Simulation summary

Al1 C1 Cr1 Mo1 [P6₃mc], neutral Cr vacancy (V_Cr), 32-atom supercell, elemental reference states by PET-OMat-S (machine-learned potential) => formation energy E_f 1.53 eV
α-germanium(IV) nitride, neutral N vacancy (V_N) (site 4 of 4), Ge-rich environment, 28 atoms per supercell by DFT (PBEsol) => formation energy E_f 2.66 eV
Ag1 Al6 Co3 Ru2 [P3̄m1], Cd atom occupying an Al lattice site (Cd_Al) (next to 3 Ag, 6 Al, 4 Co and 1 Ru), dopant: Cd, 16.7% by DFT (PBE) => a 4.198 Å, length of lattice vector c 10.84 Å, mean distance between the dopant and its 14 nearest neighbours 2.938 Å, volume change per atom 5.362 %
ordered Hf₀.₇₅Ti₀.₂₅C [P4/mmm], (110) slab, 9.1 Å thick film by DFT (PBEsol) => ⟨dNN⟩ 2.200 Å, distance between the top and bottom atomic planes of the slab 6.912 Å, closest atom–atom distance 2.076 Å
cadmium(II) iodide, 2D sheet by DFT (PBE) => a 4.332 Å, ⟨dNN⟩ 3.036 Å, distance between the outermost atomic planes 3.443 Å, mean bond length at the Cd site for 6-fold coordination 3.036 Å
Hf3 N4 O6 Zr3 [Cm], vanadium atom occupying a Hf lattice site (site 3 of 3), dopant: V, 11.1% by DFT (PBE) => net spin magnetic moment per cell 1 μ_B, maximum spin magnetic moment on a single atom 0.790 μ_B
Cd5ZnSe6 [R3] by HSE06@PBE => calculated largest gap near EF 1.392 eV, calculated occupied-unoccupied gap 1.392 eV
Cl4 Li2 Mn1 [Fmmm], neutral Cl vacancy (V_Cl) (5-fold site), 28-atom supercell by DFT (PBE) => average outward displacement of the defect's nearest neighbors 0.247 Å, largest host-atom relaxation distance 0.295 Å